{"formula": "freestanding HfO₂ membrane with (001) faces and 6 cation layers, derived from the monoclinic P21/c polymorph", "case": "2×1 supercell, non-passivated, 2 Sc_Hf and 1 V_O in each 53 Å² cell, dopants placed in the outermost cation layer", "xc": "one-shot HSE06 on r²SCAN+rVV10 orbitals and geometries", "remark": "not checked against measurements; the k-mesh can miss a band edge", "dopant-side surface ionization potential [eV]": 7.92, "E_vac − E_VBM at the far surface [eV]": 8.17, "χ (dopant-side surface) [eV]": 2.53, "depth of the conduction band minimum below the vacuum level of the far face [eV]": 2.78, "computed Eg (counting any surface states) [eV]": 5.4}
{"formula": "aqueous-phase reaction of H₃PO₄, aided by H₃O⁺, with the silicon nitride model compound Si(NH₂)₂F-N(SiH₃)₂ to break the Si–N bond", "case": "3 extra explicit H2O, [preassociated etchant] = 1 M, associative mechanism", "xc": "ωB97M-V/SMD//B3LYP-D4", "remark": "this method missed its lab check; the change with temperature is unreliable; probably overstates the barrier, as another protonated group would leave first; ωB97M-V's Si-N barriers are far below those from measured etch rates", "ΔG‡(80 °C, largest rise from reactants or any earlier minimum) [kJ mol⁻¹]": 34.3, "log10 of the Eyring rate constant per bond (s⁻¹) at 80 °C and 1 M preassociated etchant": 7.8, "ΔG‡(160 °C, largest rise from reactants or any earlier minimum) [kJ mol⁻¹]": 37.1, "log10 of the Eyring rate constant per bond (s⁻¹) at 160 °C and 1 M preassociated etchant": 8.5}
{"formula": "atomic oxygen on the (211) surface of rhodium precovered with 1.7 ethylcyclopentadienyl groups per square nanometer", "case": "cell cross-section 1.78 nm^2", "xc": "rev-vdW-DF2", "shortest O–Rh bond length between adsorbate and surface [Å]": 1.89}
{"formula": "hydroxylated α-Al₂O₃(0001) slab bearing 15.3 bridging OH per square nanometer of surface", "case": "gain peak (mostly the umbrella of CH3 bonded to C) in the infrared difference spectrum (after less before, reacting groups only, field normal to the surface, 20 cm-1 line width) of the step Ru(dmbd)(CO)3 → Ru(dmbd)(CO)2* + CO (dmbd = 2,3-dimethylbutadiene), supercell cross-section 1.4 nm²", "xc": "r²SCAN+rVV10", "remark": "such values missed their lab check in r2SCAN+rVV10; the product may have lower forms", "harmonic wavenumber [1/cm]": 1400}
{"formula": "rutile GeO₂", "sg": "P4₂/mnm", "case": "Cr_Ge center, charge 0, spin 1, about D2h symmetry, nucleus: O with 3 Ge at 1.88 to 1.91 Å, 3.92 Å from the atom with the most spin, mean of 8 alike", "xc": "r²SCAN on HSE06 geometries", "e²qQ/h for ¹⁷O [MHz]": 7.81, "integrated spin magnetization in the atom's Voronoi volume [electrons]": -0.001}
{"formula": "clean Si(001)-2×1", "case": "band of the antisymmetric stretch of H bonded to Ge and Si (one mode per cell) at the reacting site after the step Ge2H6(g) → Ge2H5* + H* (at the two atoms of one dimer (bare Si and bare Ge)), 2.4 nm² cell", "xc": "rev-vdW-DF2", "remark": "the product may have lower forms", "harmonic wavenumber [1/cm]": 1597}
{"formula": "interstitial O in amorphous Ga-Zn oxide (Ga:Zn = 2:1)", "case": "at a site where it rests at charge 0 as a peroxide ion, with O bonded to Ga at 1.89 Å, Ga at 2.00 Å, Zn at 2.45 Å, and O bonded to Zn at 1.97 Å, Ga at 2.07 Å, Fermi level at the conduction band minimum, against ½O2", "xc": "DD-PBE0", "remark": "a learned potential made the glass; not checked against measurements, and a related check on crystals missed; a single hole may be bound too weakly; one site in one model", "defect formation energy, q = -1 [eV]": -0.47}
{"formula": "monoclinic HfO2", "sg": "P21/c", "case": "Sc on Hf's site next to a vacancy of O, charge 0, spin 1/2, on the O site with 3 Hf at a mean 2.08 Å, about C1 symmetry, nucleus: O with 3 Hf at 2.10 to 2.26 Å and 1 Sc at 2.23 Å, 4.43 Å from the atom with the most spin", "xc": "HSE06", "atomic p spin population ρp (PAW sphere) [electrons]": 0.014}
{"formula": "an α-In2Se3-type monolayer of AlInSSe2 (Se-Al-S-In-Se from the bottom)", "case": "the polar form is the one with its fourfold metal below, in the reversed form with its fourfold metal above, on the polar form's lattice", "xc": "HSE06 on r²SCAN+rVV10 geometries", "remark": "not checked against measurements", "computed Eg [eV]": 2.3}
{"formula": "clean NiSi(010) surface (indexed in Pnma with b as the shortest axis)", "case": "surface Si atom (bonded to 4 Ni and Si, and to Ge of the adsorbate; level with the adsorbate-free surface's top heavy atom) beside intact adsorbed GeCl4, adsorbed at an areal density of 0.89/nm²", "xc": "r²SCAN ΔSCF on r²SCAN+rVV10 geometries", "remark": "its lab check passed, but had no case like this; the thin slab distorts; the surface is metastable, as it has a lower form; partly dissociated, with a bond stretched by over 18%; at best metastable, as a reacted form is lower", "Si 2p3/2 binding energy (referenced to the Fermi level, calibrated to one measured line) [eV]": 99.42, "Si 2p3/2 chemical shift referenced to the substrate's own Si 2p3/2 line [eV]": -0.14, "initial-state Si 2p3/2 chemical shift referenced to the substrate signal [eV]": -0.10, "Si 2p3/2 core-level shift from the substrate line (final-state part only) [eV]": -0.04}
{"formula": "pristine GaN(101̄0)", "case": "ordered monolayer of the carboxylic acid C7HF5O2 (R-COOH → RCOO* + H*, R = pentafluorophenyl, H* on a surface anion)", "xc": "BEEF-vdW on rev-vdW-DF2 geometries", "remark": "not checked against measurements; a small difference, which magnifies errors", "reaction energy ΔEr per molecule inserted into the monolayer (from 2.43 to 3.04 molecules/nm², negative if downhill) [eV]": -4.0, "reaction energy ΔEr per molecule inserted into the monolayer (from 3.04 to 4.06 molecules/nm², negative if downhill) [eV]": -2.8}
{"formula": "monoclinic ZrO₂", "case": "Be_Zr center, spin state with total moment 0 μB for defect charge 0 and 1 μB for defect charge -1, metastable form of the defect at charge 0", "xc": "DD-r²SCAN", "remark": "it has rearranged away from the named sites; the same atoms are lower as another defect; a lower electronic state was found; one charge is never the lowest (negative U); the host also self-traps holes; from an extrapolated curve; such barriers missed their lab check, and real ones can be far lower", "Marcus barrier for hole capture in charge state -1 [eV]": 0.26}